Calculated properties

When an O atom (bonded to 1 Ga and 2 Zn; 3.50 Å from the defect) at an O vacancy with one H 2.2 Å away (charge -1; as H on metal; the missing O was bonded to 1 Ga and 3 Zn; the metals nearest to the vacant site are Zn at 1.5 Å, Zn at 1.9 Å, Zn at 2.1 Å, Ga at 2.3 Å and Ga at 3.4 Å) in amorphous Ga-Zn oxide (Ga:Zn = 1:1) is calculated with r2SCAN (remark: not checked against measurements; a learned potential made the glass; the structure isn't a minimum in HSE06; metals trap two of the electrons; without the cell's charged background, about 0.2 eV higher per unit of positive charge; with the core hole its sign may differ), the ΔE_B(O 1s, initial state) with respect to the pristine-film O average is -0.11 eV and the initial-state O 1s core-level binding energy shift relative to the same atom in the defect-free structure is 0.29 eV.